Simulation summary

interstitial H near the interface of Al2O3 on cation-terminated In0.5Ga0.5As(001), 4.4 Å into the amorphous Al2O3 from interface 1, the upper cation-terminated (001) face of In0.5Ga0.5As against Al2O3, bonded to 1 O at charge +1, bonded to 1 Al at charge -1
functional: HISS
remark: one site in one model; one charge is only metastable; the same calculation in HSE06 missed its lab check
defect transition level (0/-1) above E_V of In0.5Ga0.5As: -0.56 eV

ZrB2 (P6/mmm), Ca migration by the vacancy mechanism, on Zr's site, paired with a vacancy of Zr
functional: RPBE on r²SCAN geometries
remark: the same calculation in r2SCAN missed its lab check; may not be converged with the cell's size
Q at fixed vacancy concentration: 5.83 eV

monoclinic Hf0.75Zr0.25O2, space group P21/c, with Ge substituted on 6.25% of the cation sublattice, 0 GPa, Hf23Zr7Ge2O64 quasirandom supercell, single configuration
functional: DFT-LDA
remark: not checked against measurements
mean optical dielectric constant: 5.04

MoO2(C5H7O2)2 on the Mo(321) surface precovered with 5.4 Si per nm², 1.67 nm² cell, acac: acetylacetonate
functional: rev-vdW-DF2
shortest interfacial Mo–Si bond, adsorbate Mo to surface Si: 2.50 Å
shortest adsorbate-surface Mo-Mo bond length: 2.97 Å
shortest interfacial O–Mo bond, adsorbate O to surface Mo: 2.03 Å
longest C–C bond in the adsorbed species: 1.50 Å
length of the longest Mo-O bond within the adsorbed species: 2.16 Å
length of the longest C-O bond within the adsorbed species: 1.29 Å

reaction Rh(CH2CHCH2)3* + O* → Rh(CH2CHCH2)2* + CH2CHCH2O* on the Rh(111) surface
functional: RPBE//rev-vdW-DF2
remark: this method puts whole depositions too far uphill
ΔE_rxn (species adsorbed separately): -1.17 eV

ZnInGaO4 (R3m), Sn on Ga's site, ordered model, charge +1, no free-carrier scattering, 1e20 defects/cm³
functional: PBEsol (partly with r²SCAN force constants) + T-matrix and Boltzmann transport
remark: the same calculation in r2SCAN missed its lab check on dopants that give free carriers; the defect's scattering is probably a little low; the real, disordered material conducts heat much less well
phonon thermal conductivity parallel to the c-axis at T = 300 K: 16.1 W/m-K

surface reaction HfCl* + H* = Hf* + HCl* on the Hf/N-terminated (100) facet of HfN
functional: RPBE//rev-vdW-DF2
remark: freeing the products takes more than this barrier; a lower minimum lies just before the saddle; only an estimate, as no saddle converged; a reactant or product has no intact minimum
E_TS − E_IS, with the reactants adsorbed separately as the initial state: 3.12 eV

uncovered (110) face of tungsten, surface W atom (bonded to 10 W, and to 2 C and Ru of the adsorbate; 0.1 Å above the adsorbate-free surface's top heavy atom) beside intact adsorbed Ru(EtCp)2, θ = 0.88 nm⁻²
functional: RPBE ΔSCF on r²SCAN+rVV10 geometries
remark: its lab check passed, but had no case like this; partly dissociated, with a bond stretched by over 18%
E_B(W 4f7/2) − E_B(substrate W 4f7/2): 0.15 eV

pristine monoclinic HfO2(-111), Co atom (bonded to 5 C and Co; one of 2 alike) of intact adsorbed dicobalt hexacarbonyl tert-butylacetylene, θ = 0.76 nm⁻²
functional: HSE06 ΔSCF on r²SCAN+rVV10 geometries
remark: its lab check passed, but had no case like this; its calibration, in a metal, may not carry over; at best metastable, as a reacted form is lower; less sure for a transition metal in a compound
Co 2p3/2 core ionization energy (relative to the vacuum level of the surface with no adsorbate, calibrated using one experimental peak): 785.66 eV

bilayer of α-In2Se3-type Al2Te3 (fourfold side down) sliding from AbBcA BcCaB to AbBcA CaAbC stacking, stacking written from the bottom layer up, anion sites capitalized
functional: rev-vdW-DF2
remark: not checked against measurements; rough, as the gap is nearly or fully closed; sensitive to the choice of valence shells; a change to the β form may be easier than sliding
sliding barrier (out of AbBcA BcCaB stacking): 25.78 meV per unit cell
sliding barrier per area (out of AbBcA BcCaB stacking): 1.776 meV/Å²
sliding barrier (out of AbBcA CaAbC stacking): 16.61 meV per unit cell

polar tetragonal (P4mm) PbTiO3(001) slab between the (001) faces of two short-circuited gold electrodes, N = 17 cation planes, TiO2-ended film, epitaxially strained fcc Au electrodes, abrupt interfaces, one polar domain
functional: RPBE on r²SCAN+rVV10 geometries
remark: the same calculation in HSE06 missed its lab check; the electrode is strained by up to 5.7%; sensitive to the k-mesh; a band edge is near the Fermi level in r2SCAN+rVV10, so carriers may spill into the film
φ_Bn at the interface where P points from the electrode into the film: 1.01 eV
conduction-band offset from the electrode Fermi level (P toward the interface): 0.16 eV
Schottky barrier for holes Φ_Bp (P away from the contact): 0.73 eV
hole barrier height for polarization directed toward the interface: 1.58 eV

tungsten monocarbide (P-6m2), interstitial chlorine (Cl_i), ground-state site, kick-out geometry with Cl on the C site, Cl neighbors: 6 W and 9 C, matrix C shifted off-lattice
functional: r2SCAN meta-GGA
remark: rough, from a coarse k-mesh
trace of the relaxation volume tensor: 16.3 Å3